First-principles data

crystal; symmetry; method; result
MoMgB4; Immm, no. 71; DFT-r2SCAN; compression modulus 237 GPa
Ba4Zn5As4O3; Pmna; DFT-r2SCAN; formation energy from the elements -1.4 eV/atom
Ba2O4H2; P21/c, no. 14; DFT-r2SCAN; formation energy from the elements -2.0 eV/atom
perovskite NiSmO3; Pnma, no. 62; r2SCAN+U; "shear modulus G 82 GPa; Young's modulus of elasticity 213 GPa"